Simulation summary

crystal & symmetry & case & functional & result \\
\hline
cubic Pd3Bi2S2 & I213, cubic & Sn_Bi, substituted fraction x = 1/8 & MACE-MPA-0 (machine-learned potential) & ΔE_sub -0.30 eV \\
monoclinic Cu4GaTe5 & Cm, monoclinic & neutral V_Te (site 3 of 5), 30 atoms/cell & DFT (r2SCAN) & DOS within ~0.4 eV of EF 0.560 states/eV per atom \\
Ba3MnN3 & P63/m & (0001) surface, 13.6 Å film & PBEsol+DMFT & largest paramagnetic-state d-shell local moment at long times 1.856 μ_B; max. instantaneous d moment 2.339 μ_B \\
Ti2WNi & P4/mmm & - & EAM (force field) & G_VRH 64.85 GPa; Young's modulus E in the Hill approximation 171.7 GPa; elastic stiffness constant C11 227.1 GPa; elastic stiffness constant C12 131.7 GPa; elastic stiffness constant C13 140.4 GPa; elastic stiffness constant C33 188.9 GPa \\